Crystal, System, Theory, Remark, Result
the reaction Co(tmeda)Cl* → CoCl* + tmeda* on Co/Si-terminated CoSi(100), tmeda: tetramethylethylenediamine, optB88-vdW//rev-vdW-DF2, the same calculation in rev-vdW-DF2 missed its lab check, activation energy from the adsorbed reactant 0.61 eV
"In-Ga-Zn oxide (amorphous, 1:1:4 metal atomic ratio)", "12 Ga atoms, defect-free, melt-quenched sample 5", HSE06 on r2SCAN geometries, such values missed their lab check; a learned potential made the glass, mean absolute ⁷¹Ga quadrupolar coupling constant C_Q over all sites 12.5 MHz
non-crystalline HfOF2, "reaction Hf(NMe2)3* + F* → Hf vacancy + HfF(NMe2)3(g) at a top Hf atom (originally bonded to 6 F), 1.39 nm² supercell", RPBE//r2SCAN+rVV10, not checked against measurements; one site of one small amorphous model, E_des of the etch product -1.31 eV
amorphous indium zinc oxide with an atomic In:Zn ratio of 1:1, "In atom (bonded to 5 O and 1 H; to 5 O without the defect; 1.92 Å from the defect) at interstitial H (charge -1; as H on metal; nearest metals Zn at 1.7 Å, In at 1.9 Å, Zn at 2.9 Å, Zn at 3.3 Å and Zn at 3.4 Å)", HSE06 on r2SCAN geometries, "such values missed their lab check, which had only other elements; a learned potential made the glass; usually not the lowest form at this charge; includes a lasting rearrangement of the glass", C_Q (e²qQ/h) of ¹¹⁵In 265 MHz